Calculated properties

With r2SCAN, we obtain for monoclinic Ba2AcNpN4 in P2/m an energy of formation of -1.11 eV per atom.
With r2SCAN+rVV10, we obtain for cubic BaGe2S5 in Fd-3m a bulk over shear modulus of 2.11, a longitudinal sound speed of 3.96 km/s, a transverse sound speed of 2.13 km/s, a mean sound speed of 2.38 km/s, a Debye temperature of 239 K and a minimum lattice thermal conductivity of 0.52 W/(m K).
With r2SCAN with spin–orbit coupling, we obtain for monoclinic CsAgHfS3 in P21/m a r2SCAN gap with the coupling of 1.24 eV.
Calculations on monoclinic AuIrS2 in C2/c with r2SCAN yield a mean Bader basin volume (Au) of 24.5 Å³, a mean Bader basin volume (Ir) of 15.5 Å³ and a mean Bader basin volume (S) of 17.3 Å³.
With r2SCAN, we obtain for orthorhombic BaPtZn in Pnma a mean Bader basin volume (Ba) of 26.8 Å³, a mean Bader basin volume (Pt) of 31.4 Å³ and a mean Bader basin volume (Zn) of 18.3 Å³.
With r2SCAN, we obtain for MgPdGa in P-6m2 a mean Bader charge (Mg) of 1.60 e, a mean Bader charge (Pd) of -1.30 e and a mean Bader charge (Ga) of -0.31 e.
With r2SCAN, we obtain for orthorhombic BaNi2P3 in Cmcm a field gradient Vzz (Ba) of -4.06 ×10²¹ V/m², a field gradient's asymmetry (Ba) of 0.20, a quadrupole coupling size (Ba) of 23.2 MHz, a highest NQR line (Ba) of 11.7 MHz, a field gradient Vzz (Ni) of 5.76 ×10²¹ V/m² and a field gradient's asymmetry (Ni) of 0.52.
Calculations on tetragonal BaGaAlTe4 in P4/nbm with r2SCAN+rVV10 yield a bulk over shear modulus of 1.69, a longitudinal sound speed of 3.04 km/s, a transverse sound speed of 1.75 km/s, a mean sound speed of 1.94 km/s, a Debye temperature of 177 K and a minimum lattice thermal conductivity of 0.34 W/(m K).
Calculations on tetragonal ordered Mg0.5Zn2.5Ti2 in P4/mmm with r2SCAN yield an electrons per atom (filled shells, Ti 3d) of 3.2, a band centre from the Fermi level (filled shells, Ti 3d) of -1.48 eV, an electrons per atom (filled shells, Zn 3d) of 9.9 and a band centre from the Fermi level (filled shells, Zn 3d) of -7.34 eV.
With r2SCAN+rVV10, we obtain for monoclinic C14H12Br2HgN2O4 in C2/c an electrons per atom (filled shells, C 2p) of 2.6, a band centre from the valence band top (filled shells, C 2p) of -4.90 eV, an electrons per atom (filled shells, O 2p) of 4.4, a band centre from the valence band top (filled shells, O 2p) of -3.46 eV, an electrons per atom (filled shells, Br 4p) of 5.6 and a band centre from the valence band top (filled shells, Br 4p) of -0.81 eV.
Calculations on CdAl2SiO6 in C2/c with HSE06 yield a computed band gap of 4.45 eV.
Calculations on Sb-121 Moessbauer spectrometry of tetragonal Ba2MnPd3Sb4 in P-4m2 with r2SCAN+rVV10 yield a mean isomer shift against InSb of 0.40 mm/s.
Calculations on orthorhombic Hf3Zn11 in Immm with r2SCAN yield a volume of 15.5 Å³ per atom.
With r2SCAN, we obtain for Ti2Pd2Sn in R-3m an interband ε2 (0.5 eV) of 38, an interband ε2 (0.75 eV) of 31, an interband ε2 (1 eV) of 31, an interband ε2 (1.25 eV) of 26, an interband ε2 (1.5 eV) of 24 and an interband ε2 (2 eV) of 26.
With r2SCAN+rVV10, we obtain for rhombohedral Tl3In3GeBr8 in R-3m a computed least direct gap with spin-orbit coupling of 1.77 eV.
Calculations on trigonal ScMg3Cu8 in P3m1 with r2SCAN yield an absorption of a small sphere in water (400 to 700 nm) of 20 μm²/μm³ and an absorption of a small sphere in water (700 to 1350 nm) of 3.2 μm²/μm³.
Calculations on trigonal CsFeMo2O8 in P-3 with r2SCAN+U yield a bulk over shear modulus of 0.91, a longitudinal sound speed of 3.11 km/s, a transverse sound speed of 2.08 km/s, a mean sound speed of 2.27 km/s, a Debye temperature of 256 K and a minimum lattice thermal conductivity of 0.58 W/(m K).
With r2SCAN, we obtain for rhombohedral Co3AuSi6 in R-3m (remark: metallic, and in good metals electrons carry most of the heat) a bulk over shear modulus of 3.52, a longitudinal sound speed of 5.86 km/s, a transverse sound speed of 2.66 km/s, a mean sound speed of 3.00 km/s, a Debye temperature of 376 K and a minimum lattice thermal conductivity of 1.1 W/(m K).
Calculations on monoclinic Mn2Rh3Pt4 in C2/m with r2SCAN (remark: metallic, and in good metals electrons carry most of the heat) yield a bulk over shear modulus of 2.21, a longitudinal sound speed of 4.85 km/s, a transverse sound speed of 2.58 km/s, a mean sound speed of 2.88 km/s, a Debye temperature of 351 K and a minimum lattice thermal conductivity of 0.94 W/(m K).
Calculations on Ta3IrN in Cmcm with r2SCAN yield an absorption of a small sphere in water (400 to 700 nm) of 12 μm²/μm³ and an absorption of a small sphere in water (700 to 1350 nm) of 4.3 μm²/μm³.
Calculations on tetragonal V5W4Ru in P4/mmm with r2SCAN yield a mean Bader basin volume (V) of 10.0 Å³, a mean Bader basin volume (W) of 18.5 Å³ and a mean Bader basin volume (Ru) of 18.3 Å³.
Calculations on orthorhombic Ba2MgAsP in Cmc21 with HSE06 yield a computed least direct gap of 1.83 eV and a computed band gap with spin-orbit coupling of 1.57 eV.
Calculations on orthorhombic Ba3In2TeO9 in Immm with r2SCAN yield a mean Bader charge (Ba) of 1.59 e, a mean Bader charge (In) of 1.99 e, a mean Bader charge (Te) of 3.41 e and a mean Bader charge (O) of -1.35 e.
With r2SCAN+U+rVV10, we obtain for monoclinic CdMnH2Cl8 in C2/m a hole mass (along b) of 2.3 m_e and a hole mass (along a) of 8.3 m_e.